DFT results

compound  case  theory  remark  excess stress per surface in the direction of the 7.17 Å cell edge (positive values tensile) [N/m]  half the slab's total excess 2D stress perpendicular to the 7.17 Å lattice vector (tensile positive) [N/m]  magnitude of the excess shear stress per face along the 7.17 Å cell edge [N/m]
a free-standing (111) film of 5 cation layers cut from polar orthorhombic (Pca21) ZrO2  polar axis c, 1×2 cell, with 1 × (F⁻ added on the positive face and O replaced by F on the negative face) per 92 Å² cell  r²SCAN+rVV10  not checked against measurements; includes the effect of the field from its faces' net charge  3.24  2.79  0.01